| crystal | system | theory | remark | energy of the activated complex relative to the reactant in the gas phase [eV] |
|---|---|---|---|---|
| decomposition of surface-bound MoO$_2$Cl$_2$ to surface-bound MoO$_2$Cl and Cl on Mo(321) with 12.6 coadsorbed NH per nm² | slab area 1.11 × 10⁻¹⁴ cm² per cell | RPBE//rev-vdW-DF2 | the saddle has no imaginary mode on a rigid slab; the top lies below the separated reactants or products | -1.81 |
| reaction Ir(C2H4)2(Cp)* → Ir(cyclo[CCHCHCHCH])(C2H4)2* + H* on Ir(111) precovered with 3.7 NH per nm² | slab area 1.61 × 10⁻¹⁴ cm² per cell | rev-vdW-DF2 | this method missed its lab check on clean surfaces' barriers; the layer has a lower arrangement that the search missed; the layer rearranges into a lower form than its reference; the search may have missed a lower arrangement of the layer; any barrier to entering the layer is left out | -0.58 |